Calculated properties

[DFT (PBEsol)] Be2Li3NaTe2S2 (space group #8) (remark: doubtful: the cell and its end members may not have kept one structure): E_mix (ref. NaLi3Be2S4 and NaLi3Be2Te4, both Cm) = 20.19 meV per atom
[r2SCAN meta-GGA] Be2Li3NaTe3S (space group #8) (remark: doubtful: the cell and its end members may not have kept one structure): E_mix (ref. NaLi3Be2S4 and NaLi3Be2Te4, both Cm) = 12.64 meV per atom